Computed values

Crystal & Space group & System & Method & Remark & Energy change of the overall reaction per etched atom [eV] \\
\hline
bulk CoCl2 crystal & R-3m & etch reaction CoCl2(s) + C2H6(g) → CoCl(C2H5)(g) + HCl(g) & rev-vdW-DF2//r²SCAN+rVV10 & only r2SCAN+rVV10 has a lab check's verdict; another spin state is close in energy & 3.75 \\
bulk HfF4 crystal & C2/c & etch reaction HfF4(s) + 3 Hacac(g) → HfF(acac)3(g) + 3 HF(g) & HSE06-D3(BJ)//r²SCAN+rVV10 & only r2SCAN+rVV10 has a lab check's verdict & 2.14 \\
YF3 surface with (010) orientation & - & reaction Y* + 3 F* + HNMe2(g) → Y vacancy + YF2(NMe2)(g) + HF(g) at a top Y atom (originally bonded to 8 F), A = 1.66 nm² per surface cell & HSE06-D3(BJ)//r²SCAN+rVV10 & r2SCAN+rVV10 missed its lab check on which materials etch & 7.29 \\
amorphous-phase AlF3 & - & reaction Al* + 3 F* + HCOOH(g) → Al vacancy + AlF2(HCOO)(g) + HF(g) at a top Al atom (originally bonded to 5 F), A = 1.39 nm² per surface cell & rev-vdW-DF2//r²SCAN+rVV10 & r2SCAN+rVV10 missed its lab check on which materials etch; one site of one small amorphous model & 3.43 \\